According to r2SCAN+rVV10, a surface Ta atom (bonded to 10 Ta, and to 2 O of the adsorbate; 0.1 Å above the adsorbate-free surface's top heavy atom) beside intact adsorbed acetic acid on bare Ta(110) slab (adsorbed at an areal density of 0.81/nm²) (remark: at best metastable, as a reacted form is lower) has a min. Ta-Ta bond distance of 2.81 Å, a largest bonded Ta–Ta distance of 3.39 Å, a min. Ta-O bond length (O in adsorbate) of 2.21 Å and a distance from Ta to its farthest bonded O neighbour in the adsorbate of 2.42 Å.